Computed values

Cs2NaYCl6 (space group Fm-3m), (100) surface, ending in half a plane of Cs2Cl2 over NaYCl4 | r2SCAN+rVV10 | surface energy: 0.3 J/m2
O₂₀Sn₇Ti₃(1 0 0) surface (space group Cmmm, orthorhombic), top layer 5 O, then Ti₃Sn₇O₁₀ | r2SCAN | surface energy: 1.2 J/m2
Al₂O₁₅Ti₇(0 1 0) surface (space group C2/m, monoclinic), top layer Al2O15Ti7, then Al2O15Ti7 | r2SCAN | surface energy: 1.7 J/m2
B₃CoW₃(0 0 1) surface (space group Cmcm, orthorhombic), top layer a half layer of Co, then WB | r2SCAN | surface energy: 3.9 J/m2
Ba₅FO₁₂V₃ apatite(10-11) surface, top layer a half layer of O, then Ba, a half layer of O and O | r2SCAN | surface energy: 0.6 J/m2
CNZr₆(0001) surface (space group P-31c, trigonal), top layer a half layer of N, then 3 Zr | r2SCAN | surface energy: 2.0 J/m2
MgZn2S3 (space group Cmc21), (010) surface, ending in MgZn2S3 over MgZn2S3 | r2SCAN | surface energy: 0.5 J/m2
tetragonal potassium tetrahydridoborate(1 1 0) surface, top layer 2 H, then KB | r2SCAN | surface energy: 0.1 J/m2